Simulation summary

Sn$_3$PbSe$_2$Te$_2$ (Fmm2) was studied in HSE06, where its volume per atom equals 31.2 Å^3/atom. ZnMoO$_4$ (zinc molybdenum oxide) (P2$_1$/c) ((001) biaxial strain, ε$_∥$ = -1.5%, ε$_⊥$ = 0) was studied in r²SCAN, where its E$_{strained}$ − E$_{unstrained}$ equals 0.662 meV/atom and its average in-plane stress (tensile positive) equals -0.223 GPa.